Simulation summary

formula; space group; case; functional; remark; enthalpy of mixing [meV per atom]; alloy interaction parameter [eV per shared site]; mass density [g cm⁻³]; volume in excess of the Vegard's law prediction [%]
Ca0.492Mg0.508O; Fm-3m; disordered solid solution; DFT (r2SCAN); -; 108.0; 0.864; 3.44; 2.1
Zn0.867Sn0.133O; P63mc; random alloy; DFT (r2SCAN); The cell didn't keep the structure that is given, since its atoms moved up to 1.2 Å from their sites, so its values are those of a distorted form; 4.1; 0.071; 5.88; -2.0